Calculated properties

1. NbMoV2Se8 (Pmmm): r2SCAN meta-GGA (remark: doubtful) net moment 0.32 μB per atom
2. triclinic CuWO4 (P-1): HSE06 hybrid DFT calculated band gap 2.81 eV [measured: band gap 2.25 eV]
3. ordered W0.5Mo0.5Te2, two-dimensional (2D) nanosheet, -0.8% in-plane biaxial strain: PET-OMat-S (machine-learned potential) lowest optical phonon at the zone centre (negative if imaginary) 72.27 cm⁻¹
4. TaCrC2 (R-3m), lattice parameters set to TaWC2 values: DFT-LDA mean Fermi velocity 2.921 10⁵ m/s, spin polarisation near the Fermi level 39.62 %, largest spin moment on one atom 1.621 μB
5. ScGa2Al2N5 (C2/m): DFT (PBE) volume 9.6 Å³ per atom
6. CdS (F-43m), lattice parameters set to CdSe values: DFT (PBE) calculated smallest direct gap 0.730 eV [measured: unstrained CdS (wurtzite, P63mc): band gap 2.5 eV]
7. ZnInGaTe4 (C2): LAK hole mass (harmonic mean over directions) 0.272 m_e
8. Cu3PS2Se2 (C2): r2SCAN meta-GGA volume 18.7 Å³ per atom
9. Ca2TiCrO6 (P4/mmm), P = 8 GPa: DFT (PBEsol) calculated band gap 0.00 eV
10. Co4HfZrSi4 (Cmmm), P = 10 GPa: DFT (PBE) volume 12.9 Å³ per atom
11. Ag3Cu3Sn2 (Pm), (100)-plane biaxial strain: +2%, cell clamped out of plane: DFT (PBE) mean distance to the nearest neighbour 2.813 Å, shortest distance from Sn to its first shell of neighbours 2.817 Å, longest distance from Sn to its first shell of neighbours 3.100 Å
12. Sr2NI (R-3m), lattice parameters set to Ba2NI values: DFT (PBEsol) (remark: without LO-TO splitting) top optical phonon 300 cm⁻¹